Computed values

An O atom (bonded to 5 Zn; 3.06 Å from the defect) at interstitial H (charge -1; as a hydroxyl; nearest metals Zn at 2.5 Å, Ga at 2.7 Å, Zn at 2.7 Å, In at 2.8 Å and Zn at 2.8 Å) in a-InGaZnO4 was studied in LAK on r2SCAN geometries (remark: such values missed their lab check; a learned potential made the glass; metals trap two of the electrons, and in HSE06 such forms are almost never as stable as charge +1; includes a lasting rearrangement of the glass), where its NQCC C_Q for ¹⁷O equals 1.71 MHz.